First-principles data

* CaZn2Sn2 (space group P4/nmm), V_Zn (q = 0) (5-fold site), 30-atom cell, chemical potentials of the pure elements: DFT-LDA (remark: doubtful: it includes the strain energy of another functional's geometry) formation energy 0.06 eV
* ordered SrZn0.5Hg0.5O2 (space group P2/m): DD-RSH-CAM calculated E_gap 5.43 eV
* AgAl3(010) surface (space group Pmmn), film 4.0 angstroms in thickness: r2SCAN meta-GGA work function 4.52 eV
* Zr3AlS (space group Cmcm), S_Al (q = 0), supercell size: 30 atoms: DFT (PBEsol) near-Fermi-level density of states (DOS, window half-width ≈ 0.4 eV) 0.646 states/eV per atom
* PbSnSSe (space group Pm), sheet, 1 layer: rVV10 formation enthalpy -0.48 eV/atom
* Sc3As2S, (10-10) film, about 10 Å thick ({211} on the underlying cubic axes), with Bi for the outermost Sc: DFT-LDA near-Fermi-level density of states (DOS, window half-width ≈ 0.2 eV) 0.273 states/eV per atom
* wolframite-type FeMoO4 (space group P2/c): optB86b-vdW+SOC near-Fermi-level density of states (DOS, window half-width ≈ 0.4 eV) 0.514 states/eV per atom, largest on-site spin moment 3.532 μ_B, maximum on-site orbital magnetic moment (absolute value) 0.077 μ_B
* Ti2TaB6 (space group P6/mmm), C substituting for B, 1 in 18: r2SCAN meta-GGA (remark: doubtful) substitutional energy 2.12 eV